Cu3Fe2Co (Pm)
functional: DFT-PBEsol
volume: 11.2 Å³ per atom